DFT results

formula, space group, system, method, remark, result, expt.
Cs3RbLi2BiAs, P3m1, -, r2SCAN+D3(BJ), doubtful: it includes the strain energy of another functional's geometry, heat of formation -0.48 eV/atom, -
intermetallic UGa3, "Pm-3m, No. 221", -, r²SCAN, -, electronic DOS in a window of about ±0.4 eV centered on the Fermi energy 0.466 states/eV per atom; maximum atom-resolved spin moment 2.222 μ_B, "ordered moment = 0.72 μB (Cu3Au type, for U, 4.2 K, neutron diffraction)"
intermetallic CoPt, "P-3m1, No. 164", "+1% biaxial strain in the (0001) plane, other dimensions held", GGA-PBEsol, -, average nearest-neighbor distance ⟨dNN⟩ 2.512 Å; min. Co–1NN distance 2.406 Å; longest Co bond length in the first coordination shell 2.686 Å, -
Hg5STe4, Imm2, -, Stillinger-Weber (force field), -, mean atomic volume 31.7 Å^3/atom, -